DFT results

HSE06 ΔSCF on r2SCAN+rVV10 geometries predicts that a surface Zn atom (bonded to 3 O, and to N of the adsorbate; 1.6 Å below the adsorbate-free surface's top heavy atom) beside intact adsorbed aniline on hydroxylated wurtzite ZnO(0001) surface with 5.6 OH per nm² in bridge sites (surface coverage 0.92 nm⁻²) (remark: the slab has an unscreened polarization field; the slab's own field lowers the top's lines by roughly 0.2 eV against the substrate's; its calibration, in a metal, may not carry over; a bond of the surface opens) has a Zn 2p3/2 core ionization energy (relative to the vacuum level of the surface with no adsorbate, calibrated using one experimental peak) of 1024.28 eV.
RPBE predicts that LiTaO3 [R3c] (LiNbO3-type structure, in tension along [10-1-1], other stresses relaxed) (remark: the same calculation in r2SCAN missed its lab check) has a tensile σ_ideal (first true-stress peak) of 5.30 GPa.
r2SCAN+rVV10 gives a freestanding ZrO2 membrane with (100) faces and 8 cation layers, derived from the tetragonal P42/nmc polymorph (Miller indices referred to a 3.6 × 3.6 × 5.2 Å cell, 3 NH3 adsorbed per 37 Å² surface cell on each side) (remark: not checked against measurements) a cation layer 1 effective coordination number (layers numbered from the surface, mean of top and bottom) of 6.25, a cation layer 2 effective coordination number (layers numbered from the surface, mean of top and bottom) of 6.95, a cation layer 3 effective coordination number (layers numbered from the surface, mean of top and bottom) of 6.6 and a cation layer 4 effective coordination number (layers numbered from the surface, mean of top and bottom) of 6.65.
LDA on PBEsol geometries predicts that randomly placed Si atoms on Al sites in Al [Fm-3m] (2.9 per 100 lattice sites) has an electronic density of states at the Fermi energy, N(E_F) of 0.39 states/(eV atom).
PBE0-D3(BJ)//ωB97X-D3(BJ) predicts that the gas-phase ion-pair formation e⁻ + GaH(NMe2) → GaH⁺ + NMe2⁻ + e⁻ (remark: not checked against measurements) has a 0 K thermochemical threshold energy of 9.59 eV.
a collision-limit estimate on r2SCAN-D4//PBE0-D3(BJ) with Lindemann falloff predicts that the gas-phase reaction cyclo[CHCHCHCHCHCHCHCH] → cyclo[CCHCHCHCHCHCHCH] + H (remark: not checked against measurements) has a log10 of an upper bound on the rate constant in s⁻¹ at 300 °C, in 100 Pa of N2 of -15.7.
r2SCAN+rVV10//rev-vdW-DF2 predicts that the SiF2I* ⟶ SiFI* + F* dissociation on the mixed Ru/Si-terminated (110) facet of RuSi (CsCl type) (remark: the same calculation in rev-vdW-DF2 missed its lab check) has an activation energy from the adsorbed reactant of 1.41 eV.
scalar-relativistic MP2 predicts that an isolated pair of neutral Si and Ba atoms (lowest electronic state found, head-on collision, by centre-of-mass energy) (remark: not checked against measurements) has an apsis of the collision at 1 eV of 2.101 Å, an apsis of the collision at 3 eV of 1.944 Å, an apsis of the collision at 10 eV of 1.700 Å, an apsis of the collision at 30 eV of 1.439 Å, an apsis of the collision at 100 eV of 1.124 Å and an apsis of the collision at 300 eV of 0.820 Å.
harmonic transition-state theory on optB88-vdW//rev-vdW-DF2 predicts that the dissociation of SiClN(C(CH3)(NCH3))(CH3)* into Me-amd* and SiCl* on Co/Si-terminated CoSi(100) (Me-amd: N,N'-dimethylacetamidinate) (remark: the same calculation in rev-vdW-DF2 missed its lab check on barriers) has a 200 °C forward rate constant, log10(k/s⁻¹) of 12.6, a 300 °C forward rate constant, log10(k/s⁻¹) of 12.6, a 400 °C forward rate constant, log10(k/s⁻¹) of 12.6 and a log10 of the reverse rate constant in s⁻¹ at 300 °C, per site at unit coverages of 8.8.
r2SCAN+rVV10 gives fluorine adatom on the clean GaP (110) surface (coverage of 0.80 nm⁻²) a deformation energy of the surface of 0.99 eV, an interaction energy between the distorted adsorbate and distorted surface of -4.66 eV, a change in nonlocal dispersion energy on adsorption of -0.05 eV, a ΔZPE of adsorption of 0.05 eV and a highest adsorbate harmonic frequency of 629 cm-1.
HSE06-D3//r2SCAN+rVV10 gives adsorption of CF2 on fluorinated anatase TiO2(101) bearing 5.2 terminal and 5.2 bridging F per nm² (coverage 0.86 per nm², reacted: CF3 (with F from the surface, on Ti)) (remark: not checked against measurements; other products may be lower) a ΔE_ads, reactive, from the gas phase (exothermic < 0) of -0.68 eV.
r²SCAN gives monoclinic (P21/c) Hf0.5Zr0.5O2 with Ti on 12.5% of the cation sites (clamped to the polar phase's (001) plane at 0% biaxial strain, in its own lowest orientation, one quasi-random Hf14Zr14Ti4O64 cell) (remark: not checked against measurements) a calculated band gap (counting any defect levels) of 3.39 eV.
scalar-relativistic ωB97M-V predicts that a pair of neutral Te and Xe atoms in vacuum (lowest-energy state found, with respect to the isolated atoms) (remark: not checked against measurements) has an energy relative to the separated atoms at R = 1.4 Å of 75.70 eV, an energy relative to the separated atoms at R = 1.5 Å of 53.39 eV, an energy relative to the separated atoms at R = 1.6 Å of 37.48 eV, an energy relative to the separated atoms at R = 1.8 Å of 18.09 eV, an energy relative to the separated atoms at R = 2 Å of 8.475 eV and an energy relative to the separated atoms at R = 2.2 Å of 3.895 eV.
GGA-PBEsol gives the step along [3-31] on the (110) surface of tungsten disilicide (C11b structure, unreconstructed, one layer high, from the vicinal (4 3 -3) surface with terraces 7.9 Å wide, for the W atom with 6 neighbours within 3.13 Å) an outward relaxation perpendicular to the vicinal surface relative to the bulk-terminated position of -0.14 Å, an average bond length change relative to bulk of -3.6 % and a centroid of the occupied d-projected DOS with respect to E_F of -2.28 eV.
HSE06-D3(BJ)//r2SCAN+rVV10 gives the ligand transfer F* + GeCl4 → Cl* + GeFCl3, which hands Cl to a top Al atom (originally bonded to 3 O and 3 F) on fluorinated alpha-Al2O3(0001), 15.3 F/nm² (periodic surface cell, 1.37 nm² in area) (remark: not checked against measurements; a surface atom is also pulled from its site; the product has a lower form) a reaction energy at infinite separation of both reactants and products of 2.87 eV and an energy to desorb the gaseous product of 0.73 eV.
RPBE//rev-vdW-DF2 predicts that the loss of one H atom from adsorbed CH3O to the Ru(10-15) surface, leaving HCHO* and H* (remark: not checked against measurements) has a ΔE of reaction with adsorbates at infinite separation of -0.01 eV.
HSE gives interstitial Si in alpha-quartz SiO2 [P3221] (charge +3, spin 1/2, about C1 symmetry, nucleus: O with 2 Si at 1.58 to 1.67 Å, 1.58 Å from the atom with the most spin) (remark: this charge is never the stable one) a N_p↑ − N_p↓ in the atom's PAW sphere of 0.034 electrons.
HSE gives a near-interface V_O at the 4H-SiC(1-100)/SiO2 interface (layer: amorphous SiO2, distance from interface 2: 2.6 Å, bonded atoms: 2 Si) (remark: one site in one model; this method missed its lab check) an isotropic 29Si hyperfine parameter at the most spin-polarized atom in charge state +1 of -209.1 MHz.
harmonic transition-state theory on r2SCAN+rVV10//rev-vdW-DF2 gives the elementary step CH3C(O)CHC(CH2)O* + O* → CH2C(O)CHC(CH2)O* + OH* on Co(0001) (remark: the same calculation in rev-vdW-DF2 missed its lab check on barriers; the barrier may be too low, as DFT didn't follow the whole path) a 200 °C forward rate constant per site at unit coverages, log10(k/s⁻¹) of 3.2, a 300 °C forward rate constant per site at unit coverages, log10(k/s⁻¹) of 4.8, a 400 °C forward rate constant per site at unit coverages, log10(k/s⁻¹) of 6.0 and a log10 of the reverse rate constant in s⁻¹ at 300 °C, per site at unit coverages of 3.3.
rev-vdW-DF2 predicts that the reaction Al(C2H5)3* → Al(C2H5)2* + C2H5* on Al-terminated RuAl(100) precovered with 4.7 C2H5 per nm² (slab area 1.07 × 10⁻¹⁴ cm² per cell) (remark: this method missed its lab check on clean surfaces' barriers; the barrier may be too high, as the path starts above the reactants' lowest state; the layer rearranges into a higher form than its reference, and a lower one may exist) has an activation energy from the adsorbed reactant of 1.59 eV and an apparent activation energy relative to the gas-phase reactant of 0.90 eV.
r2SCAN with HSE06 band edges gives In on Ti's site in tetragonal BaTiO3 [P4mm] (remark: the perfect host is probably unstable at 0 K; a further charge may be stable; this method missed its lab check) an only stable charge state of -1 e.
PBEsol on r2SCAN geometries predicts that an extra Ge atom in amorphous SiO2 (mean over cells' lowest sites) (remark: not checked against measurements; a learned potential made the glass) has a (2+/+) double donor level above the valence band of 2.14 eV and a (+/0) donor level above the valence band of 2.52 eV.
GGA-PBEsol predicts that an adsorbed tungsten cluster of 3 atoms on single-layer WSe2 (most favorable adsorption geometry found, cluster unreacted with the surface) (remark: the same calculation in r2SCAN+rVV10 missed its lab check; rests on an intact structure that is metastable against reacting with the surface) has an average adatom–adatom binding energy per atom of the cluster, isolated-adatom reference (positive = attractive) of 2.91 eV and an energy cost of splitting off one atom as an isolated adatom of 4.75 eV.
binary-encounter-Bethe (BEB) theory on Hartree-Fock orbitals with an ωB97M-V threshold predicts that gaseous MoO2Cl2(OMe2) (name: dichloro(dimethyl ether)dioxomolybdenum) (remark: not checked against measurements; Hartree-Fock's electronic state may differ from DFT's) has a 100 eV total electron ionisation (EI) cross-section of 18.3 Å², a 200 eV total electron ionisation (EI) cross-section of 15.1 Å², a 500 eV total electron ionisation (EI) cross-section of 9.18 Å² and a 1000 eV total electron ionisation (EI) cross-section of 5.64 Å².
ωB97M-V//ωB97X-D3(BJ) gives the gas-phase dissociation Ni(OH)(acac)⁺ → Ni(OH)⁺ + acac (acac: acetylacetonato) (remark: not checked against measurements; a ground state's spin is unsure; spin-contaminated) an energy change on dissociation at 0 K of 4.00 eV.
B2GP-PLYP-D3(BJ)//ωB97X-D3(BJ) predicts that the gas-phase dissociation Fe(CO)4(SMe2) → Fe(CO)4 + Me2S (remark: not checked against measurements; the double hybrid and the other functionals disagree; a ground state's spin is unsure; spin-contaminated) has a D_0 of 2.83 eV.
HSE06 (relaxed in HSE06) + transition-state theory with r2SCAN prefactors predicts that H interstitial in amorphous In-Ga-O (In:Ga = 1:1) (site-averaged) (remark: a learned potential made the glass; not checked against measurements; only 9 of 32 sites gave a value; in r2SCAN it would probably ionise first at some sites; a larger cell would probably lower r2SCAN's barrier at some sites) has a log10(k/s⁻¹) for the lowest-barrier M–H → hydroxyl conversion at 100 °C, q = -1 of -0.9, a log10(k/s⁻¹) for the lowest-barrier M–H → hydroxyl conversion at 250 °C, q = -1 of 3.2 and a log10(k/s⁻¹) for the lowest-barrier M–H → hydroxyl conversion at 400 °C, q = -1 of 5.5.
ωB97M-V//ωB97X-D3(BJ) gives the gas-phase reaction WF6 + SiH(OSiH3)3 → WHF5 + SiF(OSiH3)3 (second reactant: a molecular model of a hydride; surface modeled: silica) (remark: not checked against measurements) an enthalpy of activation at 298 K (singlet pathway, from separated reactants) of 92.1 kJ/mol.
DD-PBE0 predicts that substitutional N at the O site in a-InGaZnO with In:Ga:Zn = 2:1:2 (O site originally coordinated by Zn (1.98 Å) and two In (2.08 and 2.09 Å)) (remark: a learned potential made the glass; not checked against measurements, and a related check on crystals missed; a single hole may be bound too weakly; one site in one model) has an effective two-electron correlation energy (U_eff) of 0.40 eV.
HSE06 on r2SCAN geometries gives V on Si's site at the C core of the basal 30° Shockley partial in silicon carbide [P63mc] (4H polytype, Burgers vector 1/3⟨1-100⟩, line along ⟨11-20⟩, glide plane (0001), core structure: glide set, with its core atoms paired along the line, one defect per 12.3 Å of line) (remark: the same calculation in r2SCAN missed its lab check in Si) an E_b to the dislocation (E_b > 0 attractive), E_F − E_VBM = 0.46 eV of 0.40 eV and an E_b to the dislocation (E_b > 0 attractive), E_F − E_VBM = 2.39 eV of 0.55 eV.
RPBE ΔSCF on r2SCAN+rVV10 geometries gives a surface O atom (bonded to Ir, and to Hf of the adsorbate; 0.8 Å above the adsorbate-free surface's top heavy atom) beside intact adsorbed HfI4 on Ir(111)-(2×2)-O (θ = 1/4, fcc sites) (surface coverage 0.98 nm⁻²) (remark: its lab check passed, but had no case like this; partly dissociated, with a bond stretched by over 18%; at best metastable, as a reacted form is lower; a bond of the surface opens) an O 1s core-level binding energy relative to E_F (calibrated against one experimental peak) of 529.24 eV.
ωB97M-V//r2SCAN+rVV10 predicts that the reaction C6H13S* → C6H12 + S* + H* at a full inhibitor layer of hexanethiol (bound by HexSH + OH* → C6H13S* + H2O; 4.2 per nm²) on amorphous HfO2 with 6.7 OH per nm² (1.19 nm² cell) (remark: r2SCAN+rVV10 missed its lab check on layers' densities and losses; one patch of a glass that a learned potential made) has an activation barrier of 2.54 eV, a reaction energy to the adsorbed products of 1.07 eV, a reaction energy including product desorption of 2.14 eV and a ΔE_des (gaseous product) of 1.07 eV.